Calculated properties

Calculations on Y2HfRh2 [P4/mbm, No. 127] with DFT-r2SCAN yield a closest Hf–Rh contact distance of 2.72 Å and a closest Y–Rh contact distance of 2.88 Å. Calculations on SrAg(CO3)2 [C2/c] with DFT-r2SCAN yield an avg. Bader vol. (Ag) of 18.6 Å3, an avg. Bader vol. (Sr) of 17.0 Å3, an avg. Bader vol. (C) of 3.3 Å3 and an avg. Bader vol. (O) of 15.5 Å3. With DFT-r2SCAN, we obtain for TlAl(BO3)2 [R-3, No. 148] a volume of 9.6 A^3/atom. Calculations on BaPdZrS3 [P21/m, No. 11] with DFT-r2SCAN yield an occupied S 3p band centre relative to EF of -3.71 eV. Calculations on Sr19In8N7 [Fm-3m, No. 225] with r²SCAN+rVV10 yield an avg. Bader vol. (Sr) of 21.6 Å3, an avg. Bader vol. (In) of 48.1 Å3 and an avg. Bader vol. (N) of 20.9 Å3. With r²SCAN+rVV10, we obtain for C12H10CuN12 [P-1, No. 2] an avg. Bader vol. (Cu) of 9.9 Å3, an avg. Bader vol. (C) of 8.2 Å3, an avg. Bader vol. (N) of 16.7 Å3 and an avg. Bader vol. (H) of 4.7 Å3. With DFT-r2SCAN, we obtain for ZrH2S [R3m, No. 160] a volume of 11.3 A^3/atom. With r²SCAN+rVV10, we obtain for K2SeS5 [P1, No. 1] an E_f of -0.53 eV per atom.